Computed values

otherwise H-passivated Si(001)-2×1 surface, reaction Ga(CH3)3(g) → Ga(CH3)2* + CH3* (dissociative adsorption) at neighbouring atoms of two dimers in one row (bare Si and bare Si), 2.36 nm² cell / rev-vdW-DF2//r²SCAN+rVV10 (remark: not checked against measurements) / binding energy before reaction (negative if bound) -0.88 eV / overall reaction energy, from the separated reactants to the product -2.98 eV
2×1-reconstructed Ge(100) with each dimer atom terminated by one H, reaction Ge-H* + ZrCl4 → Ge-Cl* + ZrHCl3 (ligand's swap with surface hydrogen), 1.28 nm² cell / r²SCAN+rVV10 (remark: not checked against measurements) / binding energy before reaction (negative if bound) -0.57 eV / reaction energy with both reactants and products at infinite separation 1.38 eV / energy of the adsorbed products relative to the separated reactants, before desorption 0.52 eV / E_des of the gaseous product 0.86 eV
beta-Si3N4 (0001) surface, 6.0 NH2/nm² + 6.0 NH/nm², reaction N-H* + MnCp2 → N-Mn(C5H5)* + CpH (first ligand exchange), 1.50 nm² cell / HSE06-D3(BJ)//r²SCAN+rVV10 (remark: not checked against measurements; a bond of the adsorbed molecule has already changed) / binding energy before reaction (negative if bound) -1.04 eV
alpha-cristobalite SiO2 (101) surface, single silanol coverage 4.9 /nm², reaction O-CrO2Cl* + H2O → O-CrO2(OH)* + HCl (co-reactant's ligand exchange; following O-H* + CrO2Cl2 → O-CrO2Cl* + HCl; the grafted Cr is bonded to one O of the surface), 1.63 nm² cell / rev-vdW-DF2//r²SCAN+rVV10 (remark: not checked against measurements) / binding energy before reaction (negative if bound) -0.63 eV / reaction energy with both reactants and products at infinite separation 0.23 eV / reaction energy for the lowest-energy site found, between separated reactants and separated products 0.10 eV / energy of the adsorbed products relative to the separated reactants, before desorption -0.11 eV / E_des of the gaseous product 0.34 eV